Simulation summary

Al$_{7}$In$_{24}$BN$_{32}$ in P1 | r2SCANh | calculated bandgap: 1.23 eV
CrFeY$_{2}$O$_{6}$ in P2$_{1}$/c | HSE06 | calculated bandgap: 3.47 eV
scheelite-type SrMoO4 in I41/a, start: r²SCAN | GW (G₀W₀@r2SCAN) | calculated bandgap: 6.23 eV
Ga$_{3}$AgAs$_{2}$Te$_{2}$ in P$\bar{4}$m2 | HSE06 | calculated bandgap: 0.76 eV